DFT results

crystal	space group	case	theory	remark	result
Cu2O(100) with 5.6 bridging OH per nm² (a model of copper's native oxide), carrying the product of O-H* + RuO4 → O-RuO3(OH)*	-	reaction RuO3(OH)* + H2 → RuHO3* + H2O, 1.43 nm² supercell	optB88-vdW//r²SCAN+rVV10	not checked against measurements; the precursor's own reaction is doubtful	reaction energy from the separated reactants to the separated products 0.09 eV
a-Al2O3/a-InGa3Zn2O8 stack	-	In atom (bonded to 6 O at 2.13 to 2.30 Å; 1.2 Å into the amorphous InGa3Zn2O8 from the interface) in a stack	hybrid DFT (HSE06)	one small model of the interface	IAO atomic charge of indium in the electronic ground state 1.22 e
dissociation of adsorbed cyclo[CH(SiI)CHCHCHCH] into adsorbed Cp and adsorbed SiI on Ru/Si-terminated CsCl-type RuSi(110)	-	-	rev-vdW-DF2	this method missed its lab check	transition-state energy relative to the adsorbed reactant 0.73 eV
layered hexagonal phase of GaN with an erbium cation fraction of 50%, constrained to stay flat	-	stress-free, Ga24Er24N48 SQS supercell, one configuration	DFT (LDA)	not checked against measurements	unit-cell dimension a 3.615 Å; c 4.710 Å
gas-phase reaction Ta(NtBu)(NEt2)3 → Ta(NtBu)(NHEt)(NEt2)2 + C2H4	-	-	ωB97M(2)//PBE0-D3(BJ)	not checked against measurements	enthalpy of activation, ΔH‡, at T = 298 K for one step 278.1 kJ mol⁻¹
Br⁺ fragment ion production via e⁻ + SiOClBr → SiOCl + Br⁺ + 2e⁻ in the gas phase	-	-	B2GP-PLYP-D3(BJ)//ωB97X-D3(BJ)	not checked against measurements	thermochemical reaction threshold ΔE(0 K) 15.24 eV
scandium trialuminide	Pm-3m	V_Al–H complex, H coordinated by 1 Al and 2 Sc	DFT (r2SCAN)	-	smallest ħω of the three localized H modes in a rigid host lattice 68 meV; H LVM energy (middle of 3 modes, fixed host) 118 meV; highest H vibrational frequency ħω in the rigid-lattice approximation 123 meV
the 180° domain wall on (110) in polar orthorhombic (Pca21) Hf0.5Zr0.5O2	-	with the tetragonal pattern reversed and the polar layers in register, cations ordered in planes that alternate along c	HSE06 on r²SCAN+rVV10 geometries	not checked against measurements	theoretical band gap E_g (of a single domain, on the supercell's k-mesh) 5.63 eV; theoretical band gap E_g (with the walls, on the supercell's k-mesh) 5.66 eV; valence band edge relative to the single-domain value -0.02 eV; ΔE_c relative to a single domain 0.00 eV